* AlN, vacancy–Sc complex (V_N–Sc_Al), charge -1, spin 1, about Cs symmetry, nucleus: Al with 4 N at 1.89 to 1.90 Å, 4.84 Å from the atom with the most spin: r2SCAN on HSE06 geometries (remark: the isotropic part lacks core polarization) ²⁷Al isotropic hyperfine coupling constant 8.46 MHz, b(²⁷Al) = (A∥ − A_iso)/2 0.74 MHz